Simulation summary

* V<sub>3</sub>Ta<sub>2</sub>CN<sub>4</sub> in P3m1: GGA-PBE DOS within ~0.2 eV of E<sub>F</sub> 0.374 states/eV per atom
* Nb<sub>2</sub>Ta<sub>2</sub>AsP<sub>3</sub> in Cm: r²SCAN (remark: doubtful) DOS within ~0.2 eV of E<sub>F</sub> 0.118 states/eV per atom